First-principles data

rVV10 gives SnVS3Se (P3m1) (on the lattice of SnTaS3Se) a lowest optical-branch frequency at the BZ center (negative for an imaginary mode) of -176.9 cm^-1. EAM (force field) predicts that purple plague (AuAl2) (Fm-3m, No. 225) (-1.5% biaxial strain in (111), no Poisson relaxation) has a lowest optical-branch frequency at the BZ center (negative for an imaginary mode) of 178.2 cm^-1.